Calculated properties

CdSb2 [I4122, no. 98] | r2SCAN | shear modulus (Hill average): 16.31 GPa | Young's modulus (Hill average): 42.20 GPa | elastic constant C11: 40.14 GPa | elastic constant C12: 30.24 GPa | elastic constant C13: 26.43 GPa
GeSi5C6 [P-4m2, no. 115], keeping the SnSi5C6 lattice | PBEsol | shear modulus (Hill average): 169.5 GPa | Young's modulus (Hill average): 383.7 GPa | elastic constant C11: 430.1 GPa | elastic constant C12: 0.44 GPa | elastic constant C13: 91.39 GPa
FeTi2Si2 [C2/m] | PET-OMat-S (machine-learned potential) | shear modulus (Hill average): 88.76 GPa | Young's modulus (Hill average): 224.9 GPa | Poisson's ratio (Hill average): 0.267 | longitudinal speed of sound in a polycrystal: 7.532 km/s | transverse speed of sound in a polycrystal: 4.249 km/s | elastic Debye temperature: 583.4 K
SnGeSSe3 [P21/m, no. 11] | MACE-MPA-0+D3(BJ) (machine-learned potential) | shear modulus (Hill average): 18.37 GPa | Young's modulus (Hill average): 46.31 GPa | Poisson's ratio (Hill average): 0.261